GGA-PBEsol gives Cs4PtPdC4 in P-3m1, no. 164 a lattice constant a of 5.589 Å, a lattice constant c of 10.45 Å, a mass per unit volume of 5.176 g/cm³ and a mean NN distance of 2.214 Å.
PBE+U gives BaSrMnO4 in Pna2_1, no. 33 a lattice constant a of 7.388 Å, a b of 10.77 Å and a lattice constant c of 5.954 Å.
DFT-LDA predicts that MnFePtNi in P4mm, no. 99 has a lattice constant a of 2.608 Å, a lattice constant c of 6.975 Å, a mass per unit volume of 12.77 g/cm³, a mean NN distance of 2.484 Å, a shortest Fe nearest-neighbour distance of 2.423 Å and a longest Fe–neighbour distance in the first coordination sphere of 2.615 Å.
GGA-PBE predicts that TiCrPt4 in P6_3/mmc, no. 194 has a lattice constant a of 5.231 Å and a lattice constant c of 16.90 Å.
GGA-PBEsol predicts that Ga4PAs2Sb in R3m, no. 160 (+2% biaxial strain parallel to (0001)) has a lattice constant a of 4.126 Å, a lattice constant c of 39.32 Å, a mass per unit volume of 4.996 g/cm³, a mean NN distance of 2.452 Å, a shortest P nearest-neighbour distance of 2.348 Å and a longest P–neighbour distance in the first coordination sphere of 2.475 Å.
GGA-PBEsol gives Pt3Pd3GeSi2 in Amm2, no. 38 (+1.2% biaxial strain parallel to (001)) a lattice constant a of 3.529 Å, a b of 11.45 Å, a lattice constant c of 6.470 Å, a mass per unit volume of 13.13 g/cm³, a mean NN distance of 2.457 Å and a shortest Pd nearest-neighbour distance of 2.379 Å.
In the lab, Cu2P2O7 (C2/c) at ambient pressure shows a density of 4.15 g/cm³. GGA-PBEsol gives beta-copper(II) pyrophosphate in C2/m, no. 12 (under an applied pressure of 12 GPa) a lattice constant a of 6.550 Å, a b of 7.958 Å, a lattice constant c of 4.396 Å, a mass per unit volume of 4.560 g/cm³, a mean NN distance of 1.590 Å and a shortest O nearest-neighbour distance of 1.513 Å.
DFT-LDA gives CoNiCu in P3m1, no. 156 a lattice constant a of 2.435 Å, a lattice constant c of 6.026 Å, a mass per unit volume of 9.724 g/cm³, a mean NN distance of 2.407 Å, a shortest Ni nearest-neighbour distance of 2.393 Å and a longest Ni–neighbour distance in the first coordination sphere of 2.479 Å.
GGA-PBE predicts that IrCuAl6 in P-6m2 (at 10 GPa) has a lattice constant a of 4.235 Å, a lattice constant c of 7.477 Å, a mass per unit volume of 5.971 g/cm³, a mean NN distance of 2.446 Å, a shortest Ir nearest-neighbour distance of 2.445 Å and a longest Ir–neighbour distance in the first coordination sphere of 2.772 Å.
GGA-PBE gives Fe3TeO6 in R3 a lattice constant a of 5.294 Å, a lattice constant c of 14.03 Å, a mass per unit volume of 5.721 g/cm³, a mean NN distance of 2.008 Å, a shortest Fe nearest-neighbour distance of 1.957 Å and a longest Fe–neighbour distance in the first coordination sphere of 2.156 Å.
GGA-PBE gives RuIrSi4 in R-3m, no. 166 (-0.5% biaxial strain parallel to (0001)) a lattice constant a of 4.010 Å, a lattice constant c of 19.94 Å, a mass per unit volume of 7.276 g/cm³, a mean NN distance of 2.458 Å, a shortest Si nearest-neighbour distance of 2.452 Å and a longest Si–neighbour distance in the first coordination sphere of 2.491 Å.
r²SCAN predicts that Hf2V2CN3 in C2/m, no. 12 (+3% biaxial strain parallel to (100)) has a lattice constant a of 10.13 Å, a b of 3.187 Å, a lattice constant c of 5.466 Å, a mass per unit volume of 9.806 g/cm³, a mean NN distance of 2.099 Å and a shortest V nearest-neighbour distance of 2.039 Å.
DFT-LDA predicts that ordered Mg0.375Zn0.625O in Pm, no. 6 (-2% uniaxial deformation along [001]) has a lattice constant a of 7.609 Å, a b of 3.247 Å, a lattice constant c of 7.404 Å, a mass per unit volume of 4.808 g/cm³, a mean NN distance of 1.945 Å and a shortest O nearest-neighbour distance of 1.937 Å.
r²SCAN+D3(BJ) predicts that NbW3S4Se4 in Pm (-1.5% uniaxial strain along [010]) has a lattice constant a of 5.682 Å, a b of 3.227 Å, a lattice constant c of 12.69 Å, a mass per unit volume of 7.772 g/cm³, a mean NN distance of 2.447 Å and a shortest Nb nearest-neighbour distance of 2.426 Å.
GGA-PBE gives RuRh in C2/m, no. 12 (-1.6% biaxial strain parallel to (100)) a lattice constant a of 9.018 Å, a b of 2.649 Å, a lattice constant c of 4.608 Å, a mass per unit volume of 12.49 g/cm³, a mean NN distance of 2.638 Å and a shortest Ru nearest-neighbour distance of 2.638 Å.
GGA-PBE gives ordered Sc0.5In0.5N in R-3m, no. 166 (+1.5% uniaxial deformation along [1-100]) a lattice constant a of 3.319 Å, a lattice constant c of 15.72 Å, a mass per unit volume of 6.295 g/cm³, a mean NN distance of 2.284 Å, a shortest N nearest-neighbour distance of 2.265 Å and a longest N–neighbour distance in the first coordination sphere of 2.382 Å.
r²SCAN gives Ta6CN2 in C2/m, no. 12 (+2.4% biaxial strain parallel to (001)) a lattice constant a of 11.42 Å, a b of 3.174 Å, a lattice constant c of 7.077 Å, a mass per unit volume of 15.01 g/cm³, a mean NN distance of 2.184 Å and a shortest Ta nearest-neighbour distance of 2.182 Å.
DFT-LDA predicts that a sheet of InB2N3 has a lattice constant a of 4.844 Å, a mean NN distance of 1.550 Å, a vertical distance between the top and bottom atoms of 0.000 Å, a shortest In nearest-neighbour distance of 2.003 Å and a longest In–neighbour distance in the first coordination sphere of 2.003 Å.
GGA-PBE predicts that DyCo4P2 in P4_2/mnm, no. 136 has a lattice constant a of 7.060 Å and a lattice constant c of 3.539 Å.
GGA-PBE predicts that KVSb4 in Pnma, no. 62 has a lattice constant a of 8.698 Å, a b of 4.749 Å and a lattice constant c of 17.62 Å.
GGA-PBE gives Sr2HfPbO6 in P4/m a lattice constant a of 5.851 Å, a lattice constant c of 4.260 Å, a mass per unit volume of 7.479 g/cm³ and a mean NN distance of 2.204 Å.
When ZrSiO4 (zircon, I41/amd) at ambient pressure is measured, the density is 4.7 g/cm³ (mineral). GGA-PBE predicts that zirconium silicate (ZrSiO4) in R-3m, no. 166 (under an applied pressure of 6 GPa) has a lattice constant a of 5.398 Å, a lattice constant c of 30.77 Å, a mass per unit volume of 2.352 g/cm³, a mean NN distance of 1.729 Å, a shortest Zr nearest-neighbour distance of 1.887 Å and a longest Zr–neighbour distance in the first coordination sphere of 1.972 Å.
r²SCAN predicts that H2MnFeO4 in Pmc2_1, no. 26 (-1.5% uniaxial deformation along [010]) has a lattice constant a of 3.060 Å, a b of 4.469 Å, a lattice constant c of 9.789 Å, a mass per unit volume of 4.386 g/cm³, a mean NN distance of 1.390 Å and a shortest H nearest-neighbour distance of 0.992 Å.
GGA-PBE predicts that Ni3Cu in I4/mmm, no. 139 (+1.5% uniaxial deformation along [110]) has a lattice constant a of 3.576 Å, a lattice constant c of 6.998 Å, a mass per unit volume of 8.893 g/cm³, a mean NN distance of 2.502 Å, a shortest Ni nearest-neighbour distance of 2.502 Å and a longest Ni–neighbour distance in the first coordination sphere of 2.547 Å.